DFT results

We ran r2SCAN with spin–orbit coupling on C$_{12}$H$_{11}$ClN$_4$O$_4$ (P$\bar{1}$) and found that its valence spin splitting is 0.00 meV, its valence spin splitting coefficient α is 0.00 eV Å, its conduction spin splitting is 0.00 meV and its conduction spin splitting coefficient α is 0.00 eV Å.
When Bi$_2$SeTe$_2$ (P2$_1$/m) is calculated with r2SCAN with spin–orbit coupling, the valence spin splitting is 0.00 meV, the valence spin splitting coefficient α is 0.00 eV Å, the conduction spin splitting is 0.00 meV and the conduction spin splitting coefficient α is 0.00 eV Å.
When Cr$_2$O$_{11}$Ta$_2$ (R$\bar{3}$m) is calculated with r2SCAN with spin–orbit coupling, the valence spin splitting is 0.00 meV, the valence spin splitting coefficient α is 0.00 eV Å, the conduction spin splitting is 0.00 meV and the conduction spin splitting coefficient α is 0.00 eV Å.
When C$_{12}$H$_{21}$BrO$_3$ (P$\bar{1}$) is calculated with r2SCAN with spin–orbit coupling, the valence spin splitting is 0.00 meV, the valence spin splitting coefficient α is 0.00 eV Å, the conduction spin splitting is 0.00 meV and the conduction spin splitting coefficient α is 0.00 eV Å.
We ran r2SCAN with spin–orbit coupling on AuCuK$_4$Sb$_2$ (C2/m) and found that its valence spin splitting is 0.00 meV, its valence spin splitting coefficient α is 0.00 eV Å, its conduction spin splitting is 0.00 meV and its conduction spin splitting coefficient α is 0.00 eV Å.
When F$_2$La$_2$OSe (R$\bar{3}$m) is calculated with r2SCAN with spin–orbit coupling, the valence spin splitting is 0.00 meV, the valence spin splitting coefficient α is 0.00 eV Å, the conduction spin splitting is 0.00 meV and the conduction spin splitting coefficient α is 0.00 eV Å.
When GaAsS4 (P21/c) is calculated with r2SCAN with spin–orbit coupling, the valence spin splitting is 0.00 meV, the valence spin splitting coefficient α is 0.00 eV Å, the conduction spin splitting is 0.00 meV and the conduction spin splitting coefficient α is 0.00 eV Å.
We ran r2SCAN with spin–orbit coupling on C$_2$H$_6$N$_4$S (P$\bar{1}$) and found that its valence spin splitting is 0.00 meV, its valence spin splitting coefficient α is 0.00 eV Å, its conduction spin splitting is 0.00 meV and its conduction spin splitting coefficient α is 0.00 eV Å.
When Ca$_2$MoN$_4$Sr (Pbca) is calculated with r2SCAN with spin–orbit coupling, the valence spin splitting is 0.00 meV, the valence spin splitting coefficient α is 0.00 eV Å, the conduction spin splitting is 0.00 meV and the conduction spin splitting coefficient α is 0.00 eV Å.
We ran r2SCAN with spin–orbit coupling on KLiO (Pnma) and found that its valence spin splitting is 0.00 meV, its valence spin splitting coefficient α is 0.00 eV Å, its conduction spin splitting is 0.00 meV and its conduction spin splitting coefficient α is 0.00 eV Å.
When Ca2SnO4 (P42/ncm) is calculated with r2SCAN with spin–orbit coupling, the valence spin splitting is 0.00 meV, the valence spin splitting coefficient α is 0.00 eV Å, the conduction spin splitting is 0.00 meV and the conduction spin splitting coefficient α is 0.00 eV Å.
We ran r2SCAN with spin–orbit coupling on Br$_2$FrK (R$\bar{3}$m) and found that its valence spin splitting is 0.00 meV, its valence spin splitting coefficient α is 0.00 eV Å, its conduction spin splitting is 0.00 meV and its conduction spin splitting coefficient α is 0.00 eV Å.
When KNaTl2I4 (P2/m) is calculated with r2SCAN with spin–orbit coupling, the valence spin splitting is 0.00 meV, the valence spin splitting coefficient α is 0.00 eV Å, the conduction spin splitting is 0.00 meV and the conduction spin splitting coefficient α is 0.00 eV Å.
When C$_7$H$_8$Cl$_3$N (P2$_1$/c) is calculated with r2SCAN with spin–orbit coupling, the valence spin splitting is 0.00 meV, the valence spin splitting coefficient α is 0.00 eV Å, the conduction spin splitting is 0.00 meV and the conduction spin splitting coefficient α is 0.00 eV Å.
When C15H17AgN2O2S (P-1) is calculated with r2SCAN with spin–orbit coupling, the valence spin splitting is 0.00 meV, the valence spin splitting coefficient α is 0.00 eV Å, the conduction spin splitting is 0.00 meV and the conduction spin splitting coefficient α is 0.00 eV Å.
When BiK$_2$NaO$_4$ (I$\bar{4}$) is calculated with r2SCAN with spin–orbit coupling, the valence spin splitting is 0.00 meV and the conduction spin splitting is 0.00 meV.